Simulation summary

## amorphous In-Ga-Zn-O (In:Ga:Zn = 1:1:4), Zn atom (bonded to 3 O; to 4 O without the defect; 3.33 Å from the defect) at an O vacancy holding one H (charge +1; as H on metal; the missing O was bonded to 4 Zn; nearest metals Zn at 2.1 Å, Zn at 2.3 Å, Zn at 2.4 Å, Zn at 2.6 Å and Zn at 3.3 Å)
r2SCAN results
remark: such values missed their lab check; a learned potential made the glass; includes a lasting rearrangement of the glass
⁶⁷Zn quadrupolar coupling constant C_Q: 50.4 MHz
electric field gradient asymmetry parameter: 0.47

## amorphous In-Ga-Zn-O (In:Ga:Zn = 2:1:1), Zn atom (bonded to 4 O; 2.68 Å from the defect) at interstitial H (charge -1; as a hydroxyl; nearest metals Ga at 2.3 Å, Ga at 2.4 Å, Zn at 2.6 Å, Zn at 2.6 Å and Zn at 2.6 Å)
LAK on r2SCAN geometries results
remark: such values missed their lab check; a learned potential made the glass; it may ionize in a larger cell; metals trap two of the electrons, and in HSE06 such forms are almost never as stable as charge +1
⁶⁷Zn quadrupolar coupling constant C_Q: 19.6 MHz

## melt-quenched amorphous InGaZnO4 (quench rate 3 K/ps), Zn atom (bonded to 4 O; 3.23 Å from the defect) at an O vacancy holding one H (charge -1; as H on metal; the missing O was bonded to 1 Ga and 3 Zn; nearest metals Zn at 2.0 Å, Ga at 2.0 Å, In at 2.1 Å, Zn at 2.8 Å and Ga at 2.9 Å)
LAK on r2SCAN geometries results
remark: such values missed their lab check; a learned potential made the glass; metals trap two of the electrons, and in HSE06 such forms are almost never as stable as charge +1
⁶⁷Zn quadrupolar coupling constant C_Q: 15.0 MHz

## amorphous Ga-Zn-O with Ga:Zn = 5:1, Zn atom (bonded to 4 O; to 5 O without the defect; 3.02 Å from the defect) at interstitial H (charge +1; as a hydroxyl; nearest metals Ga at 2.5 Å, Ga at 2.5 Å, Zn at 2.5 Å, Zn at 2.5 Å and Ga at 2.6 Å)
HSE06 on r2SCAN geometries results
remark: such values missed their lab check; a learned potential made the glass; includes a lasting rearrangement of the glass
⁶⁷Zn quadrupolar coupling constant C_Q: 15.6 MHz